Calculated properties

Within MACE-MPA-0 (machine-learned potential), Ti6C5 [C2/m, No. 12] is found to have a heat of formation of -0.90 eV/atom.
Ga3Pt2 [P-3m1, No. 164] was studied in HSE06, where its heat of formation equals -0.76 eV/atom.